[LDA] SnSi5 (space group P-3m1), B substituting for Si (site 4 of 5), 1 in 30: ΔE_sub = 0.17 eV
[SevenNet-0 (machine-learned potential)] GeSi2 (space group No. 164), As incorporated on the Si sublattice (next to 1 Ge and 3 Si), in-plane biaxial strain of -1.2%, (0001) orientation (pseudocubic {111}), 1-in-36 substitution: ΔE_sub = -0.05 eV
[PBE] InGaPSb (space group No. 160), Pb incorporated on the In sublattice, 1 of 7 replaced: ΔE_sub = 0.85 eV
[LDA] MoSeTe (space group No. 187), P incorporated on the Se sublattice, 1 of 8 replaced: ΔE_sub = 0.96 eV
[PBE+D3] Au2S (space group No. 224), Pb incorporated on the Au sublattice, 1 of 16 replaced (remark: doubtful: it includes the strain energy of another functional's geometry): ΔE_sub = 0.89 eV
[r2SCAN] Ti5Nb (space group No. 191), Hf incorporated on the Ti sublattice (14-fold site), 1 of 30 replaced: ΔE_sub = 0.08 eV
[MACE-MPA-0+D3(BJ) (machine-learned potential)] In6TeSe3S2, Bi incorporated on the S sublattice in a sheet, 1 of 6 replaced: ΔE_sub = 1.83 eV
[PBEsol] ordered Ge0.25Si0.75 (space group No. 146), As incorporated on the Ge sublattice (site 2 of 3), 1 of 6 replaced: ΔE_sub = 0.45 eV
[r²SCAN+D3(BJ)-ATM] CaFCl (space group No. 194), La incorporated on the Ca sublattice, 1 of 8 replaced: ΔE_sub = 1.65 eV
[vdW-DF-cx] ordered CuCl0.5Br0.5 (space group No. 101), Ag incorporated on the Cu sublattice, 1 of 16 replaced (remark: doubtful: it includes the strain energy of another functional's geometry): ΔE_sub = 0.01 eV
[PET-OMAD-S (machine-learned potential)] Zr3NbC4 (space group No. 166), Hf incorporated on the Zr sublattice (site 1 of 2), 1 of 12 replaced: ΔE_sub = -0.12 eV
[PET-OMat-S (machine-learned potential)] ZrNBr, C incorporated on the N sublattice in a sheet, 1 of 8 replaced: ΔE_sub = 3.54 eV
[MACE-MPA-0 (machine-learned potential)] Ge6Si (space group No. 1), Ga incorporated on the Ge sublattice (site 1 of 12), 1 of 24 replaced: ΔE_sub = 0.14 eV
[MACE-MPA-0 (machine-learned potential)] NiTe2 (space group No. 205), Cr incorporated on the Ni sublattice, 1 of 8 replaced: ΔE_sub = 0.30 eV
[PBE] CuAu-type In0.5Ga0.5As, S incorporated on the As sublattice, 1 of 16 replaced: ΔE_sub = 0.00 eV
[PBEsol] InGa3As4 (space group Cm), P substituting for As (site 1 of 8), 1 in 24: ΔE_sub = -0.08 eV